Simulation summary

When Al1 Mg1 S4 Sc1 (Imma, orthorhombic) is calculated with PBEsol, the hole mass (harmonic mean over directions) is 0.596 m_e, the shear modulus (Hill average) is 36.50 GPa, the Young's modulus (Hill average) is 95.54 GPa, the Poisson's ratio (Hill average) is 0.309 and the longitudinal speed of sound in a polycrystal is 6.980 km/s.
When LaScSe3 (Pnma) is calculated with r2SCAN, the hole mass (harmonic mean over directions) is 0.381 m_e.
We ran PBEsol on B2 Ga3 P5 (Imm2, orthorhombic) (remark: doubtful: the gap is so narrow that the bands may be inverted) and found that its hole mass (harmonic mean over directions) is 0.360 m_e.
We ran r2SCAN on Pb3ZrTi2O9 (P4mm) and found that its hole mass (harmonic mean over directions) is 0.548 m_e.
When Cs1 Mg2 Na1 Sb2 (P-3m1, trigonal) is calculated with vdW-DF3-opt2, the hole mass (harmonic mean over directions) is 0.621 m_e.
When Ga3 In3 S1 Se2 Te3 (P1, triclinic) is calculated with LDA, the hole mass (harmonic mean over directions) is 0.224 m_e.
We ran r2SCAN+rVV10 on Li4 N6 Pb1 Sn1 Sr3 (Cm, monoclinic) (remark: doubtful) and found that its hole mass (harmonic mean over directions) is 0.683 m_e.
We ran r2SCAN on Ag2 S4 Sc1 Y1 (Cmm2, orthorhombic) and found that its hole mass (harmonic mean over directions) is 0.624 m_e, its highest zone-centre vibration of the computed cell is 318.9 cm⁻¹ and its energy of mixing from YAgS2 and ScAgS2 in the P-421m structure is 4.942 meV/atom.
We ran vdW-DF-C09 on ScGa2N3 (Imm2) (remark: doubtful) and found that its hole mass (harmonic mean over directions) is 1.305 m_e.
We ran PBEsol on Cd1 Mg1 S5 Zn3 (R3m, rhombohedral) and found that its hole mass (harmonic mean over directions) is 0.497 m_e, its shear modulus (Hill average) is 24.83 GPa, its Young's modulus (Hill average) is 66.53 GPa, its elastic constant C11 is 108.5 GPa and its elastic constant C12 is 49.45 GPa.
We ran SCAN+rVV10 on CdSbI (P21/m) (remark: doubtful: the gap is so narrow that the bands may be inverted) and found that its hole mass (harmonic mean over directions) is 0.186 m_e.
When Br2 Cl4 In1 Rb1 Sn1 (C2, monoclinic) is calculated with r2SCAN (remark: doubtful), the hole mass (harmonic mean over directions) is 2.669 m_e.
When Ba1 N2 Sr4 Te2 (C2/m, monoclinic) is calculated with r2SCAN+D3(BJ) (remark: doubtful), the hole mass (harmonic mean over directions) is 1.790 m_e.
We ran r2SCAN on Ag1 Al2 Cu1 Se4 (I-42m, tetragonal) and found that its hole mass (harmonic mean over directions) is 0.417 m_e.
When I6 Mn1 Sr2 (P-31m, trigonal) is calculated with r2SCAN+rVV10 (remark: doubtful), the hole mass (harmonic mean over directions) is 1.298 m_e.
When Mg4N2BrI (R-3m) is calculated with LDA, the hole mass (harmonic mean over directions) is 0.328 m_e.
We ran SCAN+rVV10 on Ba2 H2 S1 (P-3m1, trigonal) and found that its hole mass (harmonic mean over directions) is 0.717 m_e.
When I5 Li1 Sn2 (C2, monoclinic) is calculated with optB88-vdW, the hole mass (harmonic mean over directions) is 0.433 m_e, the shear modulus (Hill average) is 7.06 GPa, the Young's modulus (Hill average) is 18.02 GPa, the Poisson's ratio (Hill average) is 0.276 and the longitudinal speed of sound in a polycrystal is 2.257 km/s.
We ran r2SCAN on Hf2 O9 Pb1 Sr3 (P-3m1, trigonal) (remark: doubtful) and found that its hole mass (harmonic mean over directions) is 1.266 m_e.
We ran TASK on Cd7 Se6 Te1 (R3m, rhombohedral) and found that its hole mass (harmonic mean over directions) is 0.400 m_e.
We ran r2SCAN on Al1 As1 Se1 Zn1 (R3m, rhombohedral) and found that its hole mass (harmonic mean over directions) is 0.283 m_e.
We ran LDA on Al3 As2 Sb1 (Imm2, orthorhombic) (remark: doubtful) and found that its hole mass (harmonic mean over directions) is 0.207 m_e.
When Ag1 Sc1 Sr1 Te3 (Cmcm, orthorhombic) is calculated with PBEsol (remark: doubtful: the gap is so narrow that the bands may be inverted), the hole mass (harmonic mean over directions) is 0.236 m_e.
We ran LDA on Cs3 H4 K1 (Cmmm, orthorhombic) (remark: doubtful) and found that its hole mass (harmonic mean over directions) is 0.554 m_e.
When Cl2 I4 Rb2 Zr1 (C2/m, monoclinic) is calculated with PBEsol (remark: doubtful), the hole mass (harmonic mean over directions) is 1.188 m_e.
When Cs4AuCuAs2 (C2/m) is calculated with PBEsol, the hole mass (harmonic mean over directions) is 0.863 m_e, the shear modulus (Hill average) is 5.85 GPa, the Young's modulus (Hill average) is 15.85 GPa, the Poisson's ratio (Hill average) is 0.354 and the longitudinal speed of sound in a polycrystal is 2.123 km/s.
When Au2 Cu1 P1 S4 (I-4, tetragonal) is calculated with r2SCAN, the hole mass (harmonic mean over directions) is 0.712 m_e.
When P1 Pd1 Sc1 (F-43m, cubic) is calculated with LDA (VWN), the hole mass (harmonic mean over directions) is 0.239 m_e.
We ran PBEsol on Ga3 In2 N7 Sc2 (R3m, rhombohedral) and found that its hole mass (harmonic mean over directions) is 0.568 m_e.
We ran PBEsol on Ag1 Ba2 P1 (R-3m, rhombohedral) and found that its hole mass (harmonic mean over directions) is 0.935 m_e, its shear modulus (Hill average) is 12.45 GPa, its Young's modulus (Hill average) is 31.87 GPa, its elastic constant C11 is 44.06 GPa and its elastic constant C12 is 14.46 GPa.
When Hg2 Mg1 S3 (P3m1, trigonal) is calculated with AM05 (remark: doubtful: the gap is so narrow that the bands may be inverted), the hole mass (harmonic mean over directions) is 0.125 m_e.
When Al1 Ga4 P2 Sb3 (Cm, monoclinic) is calculated with r2SCAN, the hole mass (harmonic mean over directions) is 0.146 m_e.